Calculated properties

Mo<sub>2</sub>GaB<sub>2</sub>(001) surface (I-4m2) (slab: large) was studied in BEEF-vdW, on RPBE's structures, where its adsorption energy of CO by BEEF-vdW equals -0.38 eV. Within r²SCAN+rVV10, Cs<sub>7</sub>CaTe<sub>5</sub>F<sub>23</sub> (P-1) is found to have a shear modulus of 6 GPa and a Young's modulus of 17 GPa.